Relaxed structures from a DFT study of an O vacancy near the interface of HfO2 on Ge(001)

They can include metastable forms and reference structures, such as a clean host or a free molecule. Learned potentials proposed many of the starting structures, and made any amorphous part.

A reaction's end (Ge88H5Hf37O85, charge +1), relaxed in r2SCAN:
215
Lattice="11.3521 0 0 0 11.3521 0 -0.0988 -0.4446 27.7928" pbc="T T T"
Ge 11.069 8.859 0.427
Ge 0.412 2.525 0.501
Ge 8.177 5.561 0.543
Ge 5.871 7.982 0.493
Ge 2.71 0.087 0.588
Ge 8.723 0.056 0.696
Ge 5.167 3.28 0.675
Ge 3.357 5.055 0.666
Ge 9.841 7.079 1.669
Ge 7.084 9.829 1.716
Ge 4.245 1.411 1.93
Ge 1.323 9.949 1.936
Ge 10.112 1.463 2.048
Ge 1.511 4.15 1.959
Ge 4.234 6.94 1.965
Ge 6.971 4.145 2.069
Ge 11.317 5.661 3.154
Ge 8.503 8.461 3.24
Ge 5.687 11.257 3.211
Ge 2.79 8.463 3.256
Ge 2.824 2.72 3.446
Ge 8.536 2.798 3.369
Ge 0.033 -0.039 3.479
Ge 5.67 5.648 3.478
Ge 7.11 1.296 4.693
Ge 9.948 4.28 4.719
Ge 1.382 7.022 4.662
Ge 4.251 9.88 4.684
Ge 9.9 9.853 4.736
Ge 4.245 4.175 4.805
Ge 7.117 7.099 4.774
Ge 1.439 1.358 4.887
Ge 8.505 -0.078 6.149
Ge 5.708 2.74 6.131
Ge 2.801 5.623 6.124
Ge -0.01 8.436 6.112
Ge 2.881 -0.084 6.204
Ge -0.011 2.831 6.183
Ge 8.531 5.672 6.169
Ge 5.665 8.491 6.157
Ge 7.107 4.192 7.54
Ge 4.222 7.038 7.541
Ge 4.311 1.354 7.592
Ge 9.908 1.371 7.562
Ge 1.429 4.236 7.592
Ge 9.949 7.072 7.593
Ge 1.41 9.835 7.553
Ge 7.108 9.884 7.583
Ge -0.012 -0.078 8.947
Ge 5.649 5.6 8.941
Ge 5.725 -0.058 9.001
Ge 2.877 2.799 8.97
Ge 8.522 2.812 8.987
Ge 0.009 5.654 8.987
Ge 2.808 8.425 8.985
Ge 8.536 8.493 9.015
Ge 1.426 1.355 10.308
Ge 7.077 7.025 10.335
Ge 4.269 9.85 10.331
Ge 7.13 1.378 10.41
Ge 4.264 4.216 10.448
Ge 9.976 4.228 10.385
Ge 1.379 7.051 10.456
Ge 9.954 9.907 10.478
Ge 2.847 -0.071 11.681
Ge 0.046 2.761 11.744
Ge 5.635 8.403 11.748
Ge 5.719 2.771 11.837
Ge 8.532 5.668 11.752
Ge 8.596 0.067 11.879
Ge 2.76 5.595 11.854
Ge 0.024 8.492 11.942
Ge 4.179 1.356 13.142
Ge 7.054 9.932 13.063
Ge 7.314 4.09 13.188
Ge 4.181 7.008 13.225
Ge 1.483 10.015 13.247
Ge 10.151 1.379 13.325
Ge 1.343 4.17 13.281
Ge 9.917 7.012 13.32
Ge 5.869 5.64 14.302
Ge 5.469 -0.214 14.447
Ge 10.839 5.119 14.537
Ge 8.179 8.346 14.505
Ge 2.645 2.554 14.629
Ge 9.193 3.259 14.637
Ge 3.095 8.745 14.6
O 6.766 7.205 14.733
Ge 0.246 0.053 14.863
O 4.35 9.951 15.259
O 1.521 1.353 15.468
H 6.27 0.446 15.595
O 5.801 5.216 16.037
H 11.29 5.436 15.951
O 3.546 2.836 16.104
O 2.498 8.386 16.211
O 8.002 8.796 16.243
O 2.949 5.58 16.343
O 8.824 2.967 16.394
H 10.294 11.004 16.462
O 8.442 5.918 16.739
Hf 6.574 7.089 16.864
O 11.232 7.89 17.161
O 4.918 7.995 17.237
O 4.259 0.487 17.3
Hf 1.797 6.796 17.429
O 2.002 10.632 17.445
O 10.109 10.815 17.424
O 5.788 3.02 17.478
Hf 7.525 4.175 17.5
Hf 3.995 4.378 17.521
Hf 3.97 9.736 17.54
O 7.999 0.519 17.627
Hf 2.388 1.325 17.581
Hf 6.097 1.086 17.94
O 0.181 5.631 18.026
O 2.194 3.318 18.079
Hf 0.384 9.582 18.13
Hf 8.134 9.833 18.066
O 6.059 10.228 18.14
Hf 9.717 1.594 18.338
Hf 9.76 6.832 18.32
O 0.473 1.232 18.447
O 5.879 5.595 18.396
O 7.668 7.703 18.541
O 2.803 5.664 18.874
O 1.93 8.282 18.882
O 8.002 2.724 18.996
O 10.404 3.417 19.041
O 8.359 5.243 19.036
O 9.802 8.964 19.045
Hf 0.872 4.188 19.282
O 3.927 9.88 19.568
O 2.823 1.098 19.678
O 5.668 0.948 19.833
O 4.206 3.743 19.823
Hf 6.797 6.413 19.971
O 0.558 10.155 20.04
O 7.737 10.304 20.054
O 9.965 0.901 20.186
O 10.181 6.391 20.243
Hf 0.948 0.8 20.528
Hf 8.937 3.903 20.512
O 5.989 8.158 20.518
Hf 5.723 10.231 20.553
O 1.172 2.783 20.831
Hf 3.377 5.412 20.834
Hf 2.443 9.071 20.793
Hf 4.347 2.067 20.853
O 1.179 5.379 20.977
Hf 9.465 10.332 21.06
O 7.81 5.353 21.392
O 3.319 7.327 21.365
O 5.346 5.771 21.468
O 10.395 3.691 21.892
O 2.007 10.837 21.943
Hf 10.974 6.801 22.007
O 9.524 8.557 22.008
O 4.171 9.523 22.031
O 7.999 2.915 22.098
O 5.431 0.286 22.213
O 0.89 8.362 22.171
O 10.904 -0.012 22.306
O 8.372 0.095 22.428
O 5.311 3.103 22.434
Hf 5.17 7.738 22.419
O 3.185 1.722 22.463
O 3.003 4.319 22.466
Hf 0.988 3.839 22.629
Hf 6.704 4.45 22.834
O 6.758 9.19 22.755
Hf 9.652 1.839 22.885
Hf 3.637 -0.131 23.282
O 9.539 6.418 23.416
O 6.767 6.678 23.399
O 0.319 2.081 23.526
O 0.635 5.667 23.504
Hf 0.58 9.964 23.451
Hf 8.363 8.181 23.726
Hf 6.768 -0.217 23.779
Hf 3.851 3.162 23.938
O 4.585 7.48 24.326
O 2.411 9.886 24.285
O 10.332 9.1 24.448
O 9.489 3.376 24.453
O 4.928 4.726 24.605
O 4.984 10.405 24.613
O 9.241 0.978 24.692
O 6.668 1.62 24.75
O 1.92 3.686 24.664
O 7.36 4.519 24.793
O 3.149 1.375 24.907
O 7.953 9.876 24.949
Hf 9.354 5.352 25.123
O 0.272 -0.116 25.154
Hf 1.177 1.722 25.317
Hf 6.064 6.294 25.31
Hf 1.462 5.713 25.438
O 8.109 6.986 25.505
Hf 3.65 8.867 25.557
Hf 9.703 10.626 25.642
Hf 8.178 2.437 25.694
O 2.157 7.525 25.651
O 11.016 5.711 26.162
O 5.207 7.811 26.645
O 11.215 2.532 26.663
O 2.679 4.982 26.877
H 0.248 8.069 26.879
O 8.455 0.619 27.023
H 5.562 2.473 27.048
O 8.633 4.124 26.981
O 3.354 9.971 27.203
O 1.579 0.925 27.571
O 6.673 6.056 27.605
O 9.843 9.808 27.613

A reaction's end (Ge88H5Hf37O85, charge +1), relaxed in r2SCAN:
215
Lattice="11.3521 0 0 0 11.3521 0 -0.0988 -0.4446 27.7928" pbc="T T T"
Ge 11.067 8.856 0.417
Ge 0.409 2.515 0.49
Ge 8.184 5.551 0.531
Ge 5.877 7.975 0.494
Ge 2.71 0.086 0.585
Ge 8.729 0.051 0.674
Ge 5.161 3.271 0.672
Ge 3.357 5.048 0.674
Ge 9.842 7.074 1.662
Ge 7.087 9.828 1.71
Ge 4.241 1.406 1.934
Ge 1.321 9.942 1.93
Ge 10.11 1.453 2.042
Ge 1.505 4.141 1.956
Ge 4.238 6.933 1.966
Ge 6.971 4.137 2.057
Ge 11.313 5.653 3.151
Ge 8.502 8.455 3.236
Ge 5.685 11.25 3.209
Ge 2.788 8.456 3.253
Ge 2.816 2.712 3.447
Ge 8.532 2.789 3.362
Ge 0.028 -0.051 3.476
Ge 5.672 5.636 3.475
Ge 7.107 1.289 4.691
Ge 9.942 4.27 4.715
Ge 1.379 7.013 4.66
Ge 9.896 9.841 4.738
Ge 4.248 9.873 4.682
Ge 4.242 4.167 4.803
Ge 7.115 7.091 4.771
Ge 1.431 1.347 4.887
Ge 8.497 -0.087 6.149
Ge 5.701 2.729 6.133
Ge 2.796 5.614 6.124
Ge -0.015 8.421 6.116
Ge 2.875 -0.094 6.204
Ge -0.02 2.821 6.182
Ge 8.527 5.663 6.168
Ge 5.661 8.482 6.154
Ge 7.1 4.184 7.54
Ge 4.216 7.033 7.54
Ge 4.303 1.345 7.595
Ge 9.9 1.361 7.564
Ge 1.422 4.225 7.591
Ge 9.944 7.054 7.601
Ge 1.404 9.823 7.555
Ge 7.099 9.877 7.586
Ge -0.018 -0.089 8.948
Ge 5.64 5.594 8.938
Ge 5.71 -0.071 9.009
Ge 2.864 2.787 8.974
Ge 8.512 2.802 8.989
Ge 0.004 5.632 9
Ge 2.801 8.415 8.991
Ge 8.533 8.487 9.014
Ge 1.419 1.338 10.316
Ge 7.071 7.02 10.328
Ge 4.247 9.846 10.348
Ge 7.118 1.369 10.412
Ge 4.251 4.211 10.443
Ge 9.972 4.197 10.401
Ge 1.372 7.04 10.463
Ge 9.955 9.895 10.482
Ge 2.817 -0.086 11.713
Ge 8.53 5.666 11.739
Ge 5.627 8.396 11.745
Ge 0.033 2.712 11.774
Ge 5.696 2.764 11.831
Ge 8.592 0.057 11.877
Ge 2.745 5.576 11.863
Ge 0.034 8.49 11.953
Ge 7.049 9.928 13.052
Ge 4.157 1.359 13.155
Ge 7.301 4.086 13.153
Ge 4.177 6.997 13.221
Ge 1.325 4.145 13.29
Ge 9.918 7.005 13.309
Ge 1.431 10.038 13.309
Ge 10.122 1.339 13.378
Ge 5.877 5.64 14.278
Ge 5.48 -0.197 14.433
Ge 10.816 5.102 14.528
Ge 8.196 8.357 14.489
Ge 9.158 3.255 14.611
Ge 3.116 8.755 14.587
Ge 2.611 2.533 14.666
O 6.786 7.202 14.704
Ge 0.142 0.025 15.033
O 4.362 9.969 15.254
O 1.502 1.337 15.543
H 6.273 0.458 15.586
H 11.271 5.401 15.943
O 5.807 5.212 16.013
O 3.485 2.871 16.153
O 2.523 8.473 16.231
O 8.018 8.795 16.23
O 8.76 2.984 16.349
O 2.949 5.652 16.356
H 1.89 10.284 16.513
O 8.452 5.906 16.714
Hf 6.612 7.077 16.829
O 11.235 7.904 17.091
O 4.948 7.987 17.211
O 4.224 0.506 17.305
Hf 1.799 6.871 17.449
O 1.961 10.611 17.426
O 7.939 0.541 17.545
O 5.754 3.036 17.478
Hf 7.504 4.144 17.48
Hf 3.998 4.456 17.532
Hf 2.385 1.445 17.638
Hf 4.117 9.736 17.568
Hf 6.079 1.111 17.927
O 9.997 10.872 17.917
O 0.219 5.664 17.995
O 2.186 3.392 18.137
Hf 8.161 9.842 18.066
O 6.067 10.237 18.131
Hf 0.153 9.556 18.205
Hf 9.753 6.736 18.285
Hf 9.679 1.535 18.439
O 5.835 5.597 18.368
O 0.506 1.238 18.511
O 7.626 7.694 18.516
O 2.842 5.742 18.89
O 7.994 2.728 18.994
O 10.407 3.436 18.989
O 8.308 5.243 18.999
O 1.793 8.322 18.968
O 9.794 8.689 19.04
Hf 0.828 4.246 19.322
O 3.932 9.848 19.567
O 2.836 1.1 19.681
O 5.68 0.929 19.831
O 4.218 3.746 19.846
Hf 6.763 6.416 19.938
O 7.798 10.301 20.036
O 0.316 10.221 20.118
O 10.192 6.138 20.238
O 9.989 1.132 20.413
Hf 8.992 3.973 20.496
O 5.982 8.165 20.504
Hf 0.973 0.838 20.571
Hf 5.759 10.231 20.58
O 1.197 2.82 20.838
Hf 3.393 5.409 20.848
Hf 2.44 9.041 20.82
Hf 4.392 2.071 20.877
O 1.221 5.413 21.006
Hf 9.547 10.334 21.057
O 7.803 5.391 21.362
O 3.334 7.331 21.392
O 5.349 5.779 21.473
O 10.43 3.773 21.899
O 2.008 10.812 21.919
Hf 10.977 6.744 21.984
O 9.531 8.546 21.973
O 4.191 9.532 22.027
O 8.03 2.96 22.077
O 5.443 0.301 22.209
O 0.884 8.328 22.156
O 10.893 -0.07 22.399
O 8.373 0.09 22.396
Hf 5.188 7.744 22.423
O 3.193 1.717 22.451
O 5.328 3.111 22.453
O 3.022 4.329 22.496
Hf 1.004 3.847 22.65
O 6.765 9.205 22.717
Hf 9.671 1.822 22.801
Hf 6.739 4.46 22.809
Hf 3.647 -0.136 23.278
O 9.541 6.412 23.394
O 6.777 6.684 23.394
O 0.338 2.061 23.484
O 0.64 5.679 23.516
Hf 0.583 9.91 23.473
Hf 8.373 8.177 23.704
Hf 6.797 -0.199 23.767
Hf 3.864 3.168 23.957
O 4.601 7.481 24.327
O 2.43 9.878 24.275
O 9.524 3.384 24.433
O 10.33 9.069 24.454
O 9.246 0.973 24.638
O 5 10.412 24.602
O 6.68 1.629 24.735
O 1.914 3.679 24.675
O 4.92 4.72 24.666
O 7.377 4.521 24.765
O 3.144 1.371 24.898
O 7.957 9.87 24.924
Hf 9.374 5.35 25.11
O 0.282 -0.14 25.161
Hf 1.169 1.707 25.298
Hf 6.077 6.292 25.313
Hf 1.472 5.72 25.448
O 8.124 6.984 25.49
O 2.169 7.534 25.649
Hf 3.669 8.87 25.559
Hf 9.702 10.632 25.621
Hf 8.212 2.443 25.655
O 11.025 5.717 26.166
O 11.199 2.504 26.649
O 5.218 7.811 26.645
O 2.669 4.989 26.892
H 0.253 8.064 26.874
O 8.477 0.611 26.992
H 5.546 2.456 27.045
O 8.639 4.123 26.96
O 3.363 9.976 27.2
O 1.584 0.925 27.564
O 6.682 6.054 27.596
O 9.843 9.801 27.596

A reaction's end (Ge88H5Hf37O85, charge +1), relaxed in r2SCAN:
215
Lattice="11.3521 0 0 0 11.3521 0 -0.0988 -0.4446 27.7928" pbc="T T T"
Ge 11.073 8.849 0.413
Ge 0.41 2.505 0.482
Ge 8.187 5.541 0.529
Ge 5.881 7.969 0.494
Ge 2.712 0.078 0.583
Ge 8.735 0.045 0.67
Ge 5.162 3.266 0.667
Ge 3.355 5.041 0.67
Ge 9.844 7.068 1.656
Ge 7.089 9.826 1.704
Ge 4.24 1.403 1.93
Ge 1.322 9.938 1.929
Ge 10.111 1.451 2.038
Ge 1.503 4.134 1.95
Ge 4.235 6.93 1.96
Ge 6.971 4.132 2.054
Ge 11.314 5.65 3.143
Ge 2.788 8.454 3.249
Ge 8.503 8.453 3.228
Ge 5.687 11.25 3.201
Ge 2.815 2.709 3.442
Ge 8.533 2.785 3.357
Ge 0.029 -0.052 3.472
Ge 5.671 5.635 3.468
Ge 7.105 1.29 4.685
Ge 9.941 4.271 4.707
Ge 1.378 7.013 4.653
Ge 9.894 9.841 4.731
Ge 4.247 9.874 4.674
Ge 4.24 4.168 4.796
Ge 7.113 7.092 4.763
Ge 1.43 1.349 4.882
Ge 8.498 -0.083 6.14
Ge 5.702 2.733 6.125
Ge 2.797 5.617 6.117
Ge -0.015 8.424 6.107
Ge 5.659 8.485 6.145
Ge 2.876 -0.091 6.196
Ge -0.02 2.825 6.173
Ge 8.525 5.665 6.158
Ge 7.098 4.191 7.532
Ge 4.215 7.037 7.533
Ge 1.404 9.829 7.544
Ge 4.302 1.351 7.587
Ge 9.899 1.367 7.553
Ge 1.421 4.231 7.582
Ge 9.942 7.059 7.59
Ge 7.096 9.883 7.573
Ge -0.018 -0.08 8.936
Ge 5.64 5.602 8.932
Ge 5.713 -0.062 8.998
Ge 2.866 2.798 8.965
Ge 8.514 2.809 8.977
Ge 0.005 5.642 8.988
Ge 2.799 8.424 8.979
Ge 8.524 8.491 8.999
Ge 1.415 1.35 10.304
Ge 7.066 7.033 10.322
Ge 4.255 9.848 10.332
Ge 7.117 1.383 10.4
Ge 4.248 4.225 10.435
Ge 9.966 4.217 10.386
Ge 1.372 7.05 10.451
Ge 9.948 9.904 10.46
Ge 2.848 -0.057 11.685
Ge 8.53 5.686 11.731
Ge 5.624 8.405 11.746
Ge 0.048 2.754 11.752
Ge 5.696 2.778 11.818
Ge 8.569 0.043 11.857
Ge 2.746 5.597 11.857
Ge -0.003 8.479 11.931
Ge 7.286 4.119 13.135
Ge 7.04 9.929 13.065
Ge 4.171 1.376 13.152
Ge 4.181 7.003 13.227
Ge 1.53 9.94 13.227
Ge 10.043 1.435 13.312
Ge 1.328 4.178 13.291
Ge 9.9 7.016 13.328
Ge 5.876 5.655 14.297
Ge 5.474 -0.189 14.443
Ge 10.824 5.129 14.545
Ge 8.179 8.363 14.512
Ge 0.328 0.173 14.627
Ge 2.634 2.573 14.648
Ge 9.126 3.325 14.611
Ge 3.135 8.73 14.641
O 6.761 7.227 14.713
O 4.338 9.993 15.245
O 1.475 1.355 15.455
H 6.275 0.461 15.589
H 10.979 10.828 15.793
O 5.804 5.22 16.018
H 11.263 5.413 15.97
O 3.498 2.849 16.127
O 2.511 8.437 16.244
O 8.01 8.823 16.233
O 8.704 3.01 16.311
O 2.935 5.627 16.368
O 8.437 5.938 16.711
Hf 6.569 7.11 16.857
O 11.239 7.94 17.12
O 4.932 8.061 17.187
O 4.246 0.508 17.312
O 5.744 3.047 17.493
Hf 7.488 4.177 17.484
Hf 3.965 4.41 17.547
Hf 1.785 6.86 17.464
O 1.972 10.646 17.504
O 7.958 0.552 17.564
Hf 3.971 9.784 17.56
Hf 2.369 1.329 17.685
O 10.04 10.884 17.846
Hf 6.098 1.116 17.953
O 0.195 5.668 17.996
O 2.174 3.344 18.111
Hf 8.177 9.86 18.079
Hf 0.281 9.642 18.155
O 6.061 10.262 18.203
Hf 9.752 6.801 18.305
O 5.825 5.628 18.371
Hf 9.695 1.523 18.491
O 7.629 7.715 18.521
O 0.486 1.248 18.57
O 2.801 5.697 18.899
O 7.996 2.743 18.987
O 10.408 3.437 18.985
O 8.309 5.264 18.998
O 1.836 8.306 18.967
O 9.798 8.757 19.077
Hf 0.847 4.23 19.3
O 3.924 9.865 19.576
O 2.847 1.104 19.716
O 5.697 0.97 19.853
O 4.211 3.75 19.851
Hf 6.769 6.422 19.948
O 7.822 10.326 20.048
O 0.349 10.227 20.105
O 10.181 6.177 20.238
O 9.988 1.13 20.458
Hf 8.995 3.983 20.485
O 6.003 8.174 20.518
Hf 5.759 10.237 20.523
Hf 0.979 0.835 20.626
O 1.209 2.829 20.834
Hf 2.45 9.041 20.821
Hf 4.39 2.08 20.893
Hf 3.383 5.407 20.858
O 1.209 5.407 21.006
Hf 9.591 10.256 21.024
O 7.81 5.392 21.365
O 3.34 7.328 21.39
O 5.352 5.777 21.466
O 10.424 3.781 21.89
O 2.016 10.801 21.939
Hf 10.971 6.738 21.987
O 9.523 8.512 21.989
O 4.201 9.526 22.026
O 8.03 2.95 22.062
O 0.88 8.321 22.15
O 5.45 0.288 22.208
O 10.899 -0.124 22.39
O 8.386 0.056 22.405
Hf 5.196 7.742 22.427
O 3.193 1.708 22.465
O 5.32 3.117 22.479
O 3.017 4.331 22.508
Hf 0.99 3.848 22.641
Hf 9.657 1.782 22.769
Hf 6.755 4.448 22.804
O 6.777 9.163 22.768
Hf 3.661 -0.15 23.277
O 0.34 2.029 23.436
O 9.538 6.391 23.405
O 6.768 6.647 23.408
O 0.642 5.682 23.52
Hf 0.593 9.883 23.484
Hf 6.811 -0.225 23.748
Hf 8.374 8.157 23.734
Hf 3.848 3.165 23.973
O 4.595 7.464 24.33
O 2.442 9.861 24.28
O 9.534 3.378 24.425
O 10.335 9.048 24.468
O 9.274 0.966 24.635
O 5 10.396 24.61
O 6.701 1.601 24.73
O 1.885 3.669 24.671
O 4.886 4.699 24.738
O 7.37 4.491 24.767
O 3.129 1.37 24.912
O 7.966 9.861 24.947
Hf 9.373 5.333 25.113
O 0.293 -0.157 25.159
Hf 1.152 1.7 25.27
Hf 6.062 6.268 25.317
Hf 1.465 5.717 25.446
O 8.118 6.96 25.507
Hf 8.223 2.43 25.641
Hf 3.678 8.863 25.558
Hf 9.709 10.624 25.619
O 2.169 7.527 25.663
O 11.021 5.712 26.173
O 11.194 2.486 26.645
O 5.224 7.8 26.648
O 2.649 4.968 26.896
H 0.267 8.057 26.874
O 8.488 0.604 26.994
H 5.546 2.443 27.044
O 8.64 4.109 26.965
O 3.375 9.961 27.213
O 1.581 0.91 27.57
O 6.679 6.042 27.613
O 9.851 9.794 27.603

A reaction's end (Ge88H5Hf37O85, charge +1), relaxed in r2SCAN:
215
Lattice="11.3521 0 0 0 11.3521 0 -0.0988 -0.4446 27.7928" pbc="T T T"
Ge 0.371 2.432 0.471
Ge 8.196 5.496 0.531
Ge 5.91 7.916 0.496
Ge 11.128 8.752 0.478
Ge 2.676 0.066 0.597
Ge 5.164 3.209 0.647
Ge 3.355 4.973 0.591
Ge 8.815 11.281 0.688
Ge 9.846 7.012 1.691
Ge 7.106 9.775 1.709
Ge 4.232 1.369 1.929
Ge 1.488 4.103 1.894
Ge 4.221 6.875 1.914
Ge 6.969 4.077 2.041
Ge 1.338 9.901 1.97
Ge 10.116 1.39 2.071
Ge 11.323 5.6 3.152
Ge 8.508 8.411 3.25
Ge 5.691 11.215 3.197
Ge 2.811 8.408 3.256
Ge 2.802 2.688 3.421
Ge 8.527 2.74 3.365
Ge 5.662 5.593 3.444
Ge 0.041 11.256 3.511
Ge 7.1 1.252 4.697
Ge 9.947 4.226 4.713
Ge 1.385 6.975 4.658
Ge 4.264 9.836 4.681
Ge 4.231 4.137 4.789
Ge 7.104 7.048 4.762
Ge 9.895 9.802 4.758
Ge 1.445 1.326 4.892
Ge 5.693 2.704 6.129
Ge 2.802 5.588 6.127
Ge -0.008 8.383 6.125
Ge -0.011 2.792 6.186
Ge 8.529 5.63 6.16
Ge 5.671 8.454 6.158
Ge 2.89 11.233 6.205
Ge 8.498 11.239 6.159
Ge 7.099 4.162 7.536
Ge 4.218 7.016 7.541
Ge 4.307 1.325 7.609
Ge 9.909 1.338 7.566
Ge 1.425 4.202 7.596
Ge 9.943 7.023 7.61
Ge 1.411 9.801 7.554
Ge 7.1 9.855 7.597
Ge 5.647 5.585 8.936
Ge -0.01 -0.11 8.952
Ge 5.72 -0.082 9.026
Ge 2.864 2.773 8.988
Ge 8.523 2.788 8.982
Ge 0.009 5.605 9.011
Ge 2.809 8.403 8.996
Ge 8.538 8.472 9.024
Ge 1.414 1.325 10.328
Ge 7.064 7.018 10.337
Ge 7.148 1.362 10.417
Ge 4.257 4.216 10.443
Ge 9.97 4.178 10.418
Ge 4.248 9.839 10.361
Ge 1.379 7.026 10.464
Ge 9.959 9.885 10.493
Ge 2.821 -0.087 11.729
Ge 8.533 5.672 11.742
Ge 0.014 2.677 11.8
Ge 5.731 2.785 11.806
Ge 5.625 8.395 11.768
Ge 8.615 0.061 11.905
Ge 2.761 5.586 11.879
Ge 0.043 8.478 11.952
Ge 4.217 1.374 13.111
Ge 7.062 9.93 13.066
Ge 7.301 4.113 13.166
Ge 1.33 4.133 13.268
Ge 4.161 7.031 13.268
Ge 9.918 7.01 13.318
Ge 1.414 10.034 13.31
Ge 10.143 1.303 13.461
Ge 5.889 5.688 14.299
Ge 5.504 -0.167 14.436
Ge 10.821 5.09 14.506
Ge 8.213 8.383 14.528
Ge 2.667 2.531 14.595
Ge 9.144 3.259 14.62
Ge 3.098 8.828 14.626
O 6.765 7.27 14.737
Ge 0.231 -0.023 15.119
O 4.333 10.062 15.267
O 1.667 1.236 15.414
H 6.273 0.503 15.595
H 11.273 5.4 15.921
O 5.809 5.27 16.04
O 3.455 2.913 16.13
O 2.937 5.716 16.335
O 2.518 8.556 16.278
O 8.043 8.864 16.265
O 8.702 3.07 16.364
O 8.411 6.002 16.71
Hf 6.552 7.181 16.859
H 0.139 2.588 17.1
O 11.211 8.027 17.088
O 4.94 8.16 17.228
O 4.261 0.613 17.352
Hf 7.441 4.245 17.448
Hf 1.767 6.94 17.409
O 7.973 0.578 17.489
O 0.084 1.698 17.473
O 5.707 3.099 17.484
Hf 3.933 4.478 17.514
Hf 2.399 1.437 17.565
Hf 3.968 9.873 17.557
O 1.935 10.799 17.567
O 0.172 5.725 17.889
Hf 6.136 1.201 17.994
O 2.087 3.411 18.1
Hf 0.295 9.72 18.13
Hf 8.14 9.913 18.12
Hf 9.74 6.858 18.225
O 6.077 10.345 18.232
O 10.008 10.982 18.32
O 5.763 5.708 18.381
Hf 9.577 1.63 18.475
O 7.634 7.775 18.535
O 2.761 5.769 18.858
O 1.792 8.389 18.927
O 7.898 2.749 18.984
O 10.368 3.506 19.029
O 8.247 5.29 18.988
O 9.86 8.766 19.132
Hf 0.799 4.377 19.292
O 3.924 9.947 19.578
O 2.621 1.187 19.695
O 4.154 3.79 19.806
O 5.625 1.008 19.886
Hf 6.742 6.474 19.945
O 10.186 6.199 20.108
O 0.522 10.438 20.083
O 7.842 10.367 20.095
Hf 9.008 4.107 20.498
O 5.989 8.221 20.526
O 10.127 1.254 20.571
Hf 5.759 10.283 20.584
Hf 4.248 2.107 20.821
O 1.117 2.952 20.775
Hf 3.366 5.472 20.81
Hf 2.433 9.113 20.778
Hf 9.729 10.19 20.868
O 1.248 5.519 20.976
Hf 1.027 0.929 21.111
O 3.343 7.394 21.316
O 7.76 5.446 21.375
O 5.314 5.795 21.471
O 10.433 4.362 21.891
Hf 10.895 6.681 21.928
O 9.473 8.494 21.921
O 0.836 8.289 22.007
O 4.202 9.569 22.015
O 8.092 3.015 22.053
O 2.004 10.739 22.095
O 5.41 0.32 22.292
O 3.011 1.662 22.346
O 10.868 -0.354 22.418
O 8.344 0.08 22.447
Hf 5.156 7.774 22.428
O 5.238 3.057 22.467
O 2.973 4.359 22.459
Hf 0.921 3.968 22.578
Hf 9.505 1.638 22.72
Hf 6.681 4.449 22.791
O 6.736 9.207 22.777
O 0.335 1.938 23.062
Hf 3.646 -0.166 23.35
O 9.525 6.425 23.416
O 6.746 6.706 23.37
O 0.729 5.821 23.518
Hf 0.635 9.686 23.493
Hf 8.364 8.167 23.689
Hf 6.768 -0.245 23.801
Hf 3.735 3.204 23.911
O 2.527 9.667 24.236
O 4.569 7.443 24.328
O 9.661 3.39 24.428
O 10.374 8.906 24.485
O 1.696 3.621 24.571
O 4.889 4.669 24.613
O 9.732 0.936 24.679
O 7.142 1.548 24.737
O 7.384 4.59 24.673
O 5 10.458 24.7
O 2.943 1.357 24.807
O 8.06 9.894 24.904
O 0.458 -0.336 25.146
Hf 0.917 1.642 25.08
Hf 9.333 5.351 25.09
Hf 6.084 6.269 25.277
Hf 1.43 5.691 25.445
O 8.087 7.005 25.488
Hf 3.663 8.789 25.636
Hf 9.831 10.494 25.63
Hf 8.629 2.299 25.774
O 2.179 7.464 25.819
O 10.998 5.668 26.171
O 11.022 2.31 26.621
O 5.266 7.776 26.645
O 2.693 4.778 26.764
O 8.652 4.093 26.937
O 8.641 0.479 26.989
H 5.542 2.382 27.026
H 0.353 7.946 26.961
O 3.345 9.958 27.221
O 1.529 0.867 27.564
O 6.704 5.997 27.593
O 9.921 9.681 27.614
